compound & space group & case & functional & remark & result \\
\hline
Y₃Zn₂Ga & C2/m, #12 & - & SOGGA11 & - & calculated band gap E_g 0.00 eV \\
B2 cobalt monoaluminide & - & sheared by +3.6% between the [110] and [001] axes & rSCAN & - & N(E) within ~0.2 eV of E_F 0.405 states/eV per atom; Fermi-surface average of v_F 3.105 10⁵ m/s; strain energy per atom 7.792 meV atom⁻¹; τ 5.748 GPa \\
alpha-AuO₂F₆ & - & P = 1 GPa & r2SCAN+D3(BJ) & - & distance from O to its farthest first-shell neighbor 1.135 Å; relative volume change -4.515 % \\
CsRbK₂OI₂ & I4mm, #107 & - & r²SCAN & - & static dielectric constant 6.3 \\
BaAu2Ga2 & I4/mmm & - & GGA-PBEsol & - & N(E) within ~0.2 eV of E_F 0.570 states/eV per atom; Voigt–Reuss–Hill shear modulus 19.39 GPa; polycrystalline Young's modulus (Hill) 53.34 GPa; elastic stiffness coefficient c11 113.6 GPa; elastic stiffness coefficient c12 39.64 GPa; elastic stiffness coefficient c13 61.88 GPa \\
FrRb3TeSe & I212121 & - & HSE & - & ΔH_f -1.10 eV/atom \\
Rb₂VF₄ & I4/mmm, #139 & +0.5% biaxial strain parallel to (001) & LC-ωPBE & - & atomic volume 17.7 Å^3/atom \\
Ba₂CuZnAl₂ & P6̄m2, #187 & - & GGA-PBEsol & - & atomic volume 27.6 Å^3/atom \\
SrPbF6 & P312 & - & MS0 & doubtful & harmonic mean of the directional hole effective masses 6.873 m_e \\
Ni₂CuIn & I4/mmm, #139 & - & MS-B86bl & - & atomic volume 12.9 Å^3/atom \\
CaAl₂Ge₂ & P3̄m1, #164 & - & rev-vdW-DF2 & - & lowest ω_opt(Γ) (< 0 if imaginary) 82.08 cm^-1 \\
HfV₂N₃ & P6̄m2, #187 & - & HSE & - & atomic volume 9.4 Å^3/atom \\
Be₃ZnSe₄ & P4̄3m, #215 & +1.5% biaxial strain parallel to (110) & GFN1-xTB (tight binding) & - & strain energy per atom 4.361 meV atom⁻¹; half-trace of the in-plane stress tensor (compression negative) 2.429 GPa \\
HfSnO₄ & C2/m, #12 & - & DFT-LDA & - & calculated lowest direct band-gap energy E_dir 3.072 eV \\
MgCd2S3 & P-3m1 & +4.5% biaxial strain in the (0001) plane & LDA (VWN) & - & calculated band gap E_g 0.53 eV \\
MgIn₂GeN₄ & I4̄2m, #121 & - & vdW-DF2 & - & effective mass of electrons 0.08 m_e \\